{"compound": "cubic boron arsenide", "space_group": "No. 216", "system": "fluorine at the arsenic position, charge state 0, optimized geometry with off-center F, 1E20 defects/cc", "method": "r²SCAN + T-matrix and Boltzmann transport", "remark": "this method missed its lab check", "lattice thermal conductivity at 200 K [W/(m K)]": 132, "lattice thermal conductivity at 400 K [W/(m K)]": 81.9, "lattice thermal conductivity at 600 K [W/(m K)]": 65.9}
{"compound": "cubic indium phosphide", "space_group": "No. 216", "system": "ruthenium at the indium position, charge +1, defect conc. 1E20 cm-3, w/o free-carrier scattering", "method": "PBEsol (partly with r²SCAN force constants) + T-matrix and Boltzmann transport", "remark": "the same calculation in r2SCAN missed its lab check on dopants that give free carriers; the defect's scattering is probably a little low; from a small supercell, whose images affect the defect strongly", "lattice thermal conductivity at 200 K [W/(m K)]": 40.6, "lattice thermal conductivity at 400 K [W/(m K)]": 20.9, "lattice thermal conductivity at 600 K [W/(m K)]": 13.5}
{"compound": "alpha-gallium oxide", "system": "germanium at the gallium position, q = +1, defect density 1×10²⁰ cm⁻³, without phonon-carrier scattering, orientational average", "method": "r²SCAN + T-matrix and Boltzmann transport", "remark": "this method missed its lab check on dopants that give free carriers; the defect's scattering is probably a little low", "lattice thermal conductivity at 200 K [W/(m K)]": 27.4, "lattice thermal conductivity at 400 K [W/(m K)]": 11.6, "lattice thermal conductivity at 600 K [W/(m K)]": 7.46}
{"compound": "c-silicon", "system": "carbon at a substitutional site, neutral, defect concentration 1 × 10²⁰ cm⁻³", "method": "r²SCAN + T-matrix and Boltzmann transport", "remark": "this method missed its lab check", "lattice thermal conductivity at 200 K [W/(m K)]": 200, "lattice thermal conductivity at 400 K [W/(m K)]": 87.7, "lattice thermal conductivity at 600 K [W/(m K)]": 57.1}
{"compound": "zincblende silicon carbide", "system": "gallium at the carbon position, 1 × 10^20 defects per cm^3, each with charge +2 and 3 unpaired electrons, no phonon scattering by free carriers", "method": "PBEsol (partly with r²SCAN force constants) + T-matrix and Boltzmann transport", "remark": "the same calculation in r2SCAN missed its lab check on dopants that give free carriers; the defect's scattering is probably a little low; leaves out scattering by the defect's spin or reorientation; may not be converged in the phonon mesh; from a small supercell, whose images affect the defect strongly", "lattice thermal conductivity at 200 K [W/(m K)]": 261, "lattice thermal conductivity at 400 K [W/(m K)]": 151, "lattice thermal conductivity at 600 K [W/(m K)]": 109}
{"compound": "diamond-cubic germanium", "system": "oxygen at a substitutional site, off-site O (O_i-vacancy-like), q = -1, spin moment 1 μB per defect, n_def = 1×10²⁰ cm⁻³, carrier scattering not included", "method": "PBEsol (partly with r²SCAN force constants) + T-matrix and Boltzmann transport", "remark": "the same calculation in r2SCAN missed its lab check on dopants that give free carriers; leaves out scattering by the defect's spin or reorientation; from a small supercell, whose images affect the defect strongly; the host's gap nearly or wholly closes in this functional; rough, as an atom is too loosely held to be harmonic; the force constants are rough; sensitive to a small gap between the defect's levels", "lattice thermal conductivity at 200 K [W/(m K)]": 22.6, "lattice thermal conductivity at 400 K [W/(m K)]": 14.6, "lattice thermal conductivity at 600 K [W/(m K)]": 10.9}
{"compound": "wurtzite AlN", "space_group": "P63mc", "system": "Pd on Al's site, neutral, 3 unpaired electrons, 1e20 defects/cm³, averaged over directions", "method": "PBEsol (partly with r²SCAN force constants) + T-matrix and Boltzmann transport", "remark": "the same calculation in r2SCAN missed its lab check; leaves out scattering by the defect's spin or reorientation", "lattice thermal conductivity at 200 K [W/(m K)]": 161, "lattice thermal conductivity at 400 K [W/(m K)]": 98.4, "lattice thermal conductivity at 600 K [W/(m K)]": 71.4}
{"compound": "diamond (carbon)", "system": "arsenic at an interstitial site, 1 × 10^20 defects per cm^3, each with charge +1 and 2 unpaired electrons, no phonon scattering by free carriers", "method": "PBEsol (partly with r²SCAN force constants) + T-matrix and Boltzmann transport", "remark": "the same calculation in r2SCAN missed its lab check on dopants that give free carriers; leaves out scattering by the defect's spin or reorientation; from a small supercell, whose images affect the defect strongly", "lattice thermal conductivity at 200 K [W/(m K)]": 639, "lattice thermal conductivity at 400 K [W/(m K)]": 359, "lattice thermal conductivity at 600 K [W/(m K)]": 328}
{"compound": "wurtzite BeO", "space_group": "P63mc", "system": "Mg on Be's site, neutral, 1e20 defects/cm³, averaged over directions", "method": "r²SCAN + T-matrix and Boltzmann transport", "remark": "this method missed its lab check", "lattice thermal conductivity at 200 K [W/(m K)]": 288, "lattice thermal conductivity at 400 K [W/(m K)]": 156, "lattice thermal conductivity at 600 K [W/(m K)]": 105}
{"compound": "indium gallium zinc oxide", "space_group": "No. 160", "system": "O vacancy, ordered structure, O site coordinated by 1 Zn and 3 In, neutral charge state, defect concentration 1×10²⁰ cm⁻³, directionally averaged", "method": "HSE06 (partly with r²SCAN force constants) + T-matrix and Boltzmann transport", "remark": "the same calculation in r2SCAN missed its lab check; the real, disordered material conducts heat much less well; a lower structure may have been missed; this charge state may not be the stable one", "lattice thermal conductivity at 200 K [W/(m K)]": 27.2, "lattice thermal conductivity at 400 K [W/(m K)]": 13.3, "lattice thermal conductivity at 600 K [W/(m K)]": 8.98}
{"compound": "cubic gallium arsenide", "system": "antimony at the gallium position, neutral, defect concentration 1 × 10²⁰ cm⁻³", "method": "r²SCAN + T-matrix and Boltzmann transport", "remark": "this method missed its lab check; rough, as its electronic state depends on the k-points", "lattice thermal conductivity at 200 K [W/(m K)]": 20.4, "lattice thermal conductivity at 400 K [W/(m K)]": 12.9, "lattice thermal conductivity at 600 K [W/(m K)]": 9.39}
{"compound": "bixbyite indium oxide", "space_group": "No. 206", "system": "yttrium at the indium position, In position of site symmetry C2, charge state 0, defect density 1E20/cm³", "method": "PBEsol (partly with r²SCAN force constants) + T-matrix and Boltzmann transport", "remark": "the same calculation in r2SCAN missed its lab check", "lattice thermal conductivity at 200 K [W/(m K)]": 21.7, "lattice thermal conductivity at 400 K [W/(m K)]": 9.12, "lattice thermal conductivity at 600 K [W/(m K)]": 6.04}
{"compound": "BN", "space_group": "F-43m", "system": "Hf on B's site, charge +1, no free-carrier scattering, 1e20 defects/cm³", "method": "HSE06 (partly with r²SCAN force constants) + T-matrix and Boltzmann transport", "remark": "the same calculation in r2SCAN missed its lab check on dopants that give free carriers; the defect's scattering is probably a little low; from a small supercell, whose images affect the defect strongly", "lattice thermal conductivity at 200 K [W/(m K)]": 271, "lattice thermal conductivity at 400 K [W/(m K)]": 268, "lattice thermal conductivity at 600 K [W/(m K)]": 247}
{"compound": "monoclinic hafnium oxide", "space_group": "No. 14", "system": "carbon at the oxygen position, threefold-coordinated O site, charge state +4, C relaxed off-site into an interstitial–vacancy-like configuration, free-carrier scattering neglected, defect concentration 1×10²⁰ cm⁻³, directionally averaged", "method": "r²SCAN + T-matrix and Boltzmann transport", "remark": "this method missed its lab check on dopants that give free carriers; the defect's scattering is probably a little low; the host's anharmonic force constants fit less well than usual", "lattice thermal conductivity at 200 K [W/(m K)]": 12.4, "lattice thermal conductivity at 400 K [W/(m K)]": 7.22, "lattice thermal conductivity at 600 K [W/(m K)]": 5.29}
{"compound": "α-alumina", "space_group": "No. 167", "system": "hydrogen at the oxygen position, q = +1, defect density 1×10²⁰ cm⁻³, without phonon-carrier scattering, orientational average", "method": "PBEsol (partly with r²SCAN force constants) + T-matrix and Boltzmann transport", "remark": "the same calculation in r2SCAN missed its lab check on dopants that give free carriers; the defect's scattering is probably a little low", "lattice thermal conductivity at 200 K [W/(m K)]": 60.5, "lattice thermal conductivity at 400 K [W/(m K)]": 23.5, "lattice thermal conductivity at 600 K [W/(m K)]": 15.2}
{"compound": "sphalerite zinc selenide", "method": "HSE06 (partly with r²SCAN force constants) + Boltzmann transport (3- and 4-phonon and isotope scattering)", "remark": "only informally compared with measurements", "lattice thermal conductivity at 200 K [W/(m K)]": 28.4, "lattice thermal conductivity at 300 K [W/(m K)]": 17.5, "lattice thermal conductivity at 400 K [W/(m K)]": 12.5, "lattice thermal conductivity at 600 K [W/(m K)]": 7.54, "expt.": "thermal conductivity 18 W/(m K) (polycrystal, CVD)"}
{"compound": "zincblende Ge0.5Si0.5", "space_group": "No. 216", "system": "beryllium at the germanium position, ordered structure, -2 charge state, defect concentration 1×10²⁰ cm⁻³, electron-phonon scattering neglected", "method": "HSE06 (partly with r²SCAN force constants) + T-matrix and Boltzmann transport", "remark": "the same calculation in r2SCAN missed its lab check on dopants that give free carriers; from a small supercell, whose images affect the defect strongly; the real, disordered material conducts heat much less well", "lattice thermal conductivity at 200 K [W/(m K)]": 116, "lattice thermal conductivity at 400 K [W/(m K)]": 65.1, "lattice thermal conductivity at 600 K [W/(m K)]": 46.5}
{"compound": "zinc-blende AlP", "space_group": "F-43m", "system": "Sb on P's site, neutral, 1e20 defects/cm³", "method": "r²SCAN + T-matrix and Boltzmann transport", "remark": "this method missed its lab check", "lattice thermal conductivity at 200 K [W/(m K)]": 61.6, "lattice thermal conductivity at 400 K [W/(m K)]": 36.2, "lattice thermal conductivity at 600 K [W/(m K)]": 25.9}
{"compound": "c-boron phosphide", "system": "arsenic at the boron position, charge +2, defect conc. 1E20 cm-3, w/o free-carrier scattering", "method": "r²SCAN + T-matrix and Boltzmann transport", "remark": "this method missed its lab check on dopants that give free carriers", "lattice thermal conductivity at 200 K [W/(m K)]": 264, "lattice thermal conductivity at 400 K [W/(m K)]": 128, "lattice thermal conductivity at 600 K [W/(m K)]": 90.3}
{"compound": "zincblende aluminum arsenide", "system": "magnesium at the aluminum position, charge -1, defect conc. 1E20 cm-3, w/o free-carrier scattering", "method": "HSE06 (partly with r²SCAN force constants) + T-matrix and Boltzmann transport", "remark": "the same calculation in r2SCAN missed its lab check on dopants that give free carriers; the defect's scattering is probably a little low", "lattice thermal conductivity at 200 K [W/(m K)]": 78.5, "lattice thermal conductivity at 400 K [W/(m K)]": 42.4, "lattice thermal conductivity at 600 K [W/(m K)]": 29.0}
{"compound": "rocksalt magnesium oxide", "system": "boron at the magnesium position, defect charge -1, B in a relaxed off-site position, scattering by free carriers excluded, 1e20 defects per cm³", "method": "PBEsol (partly with r²SCAN force constants) + T-matrix and Boltzmann transport", "remark": "the same calculation in r2SCAN missed its lab check on dopants that give free carriers; the defect's scattering is probably a little low", "lattice thermal conductivity at 200 K [W/(m K)]": 51.3, "lattice thermal conductivity at 400 K [W/(m K)]": 28.6, "lattice thermal conductivity at 600 K [W/(m K)]": 19.5}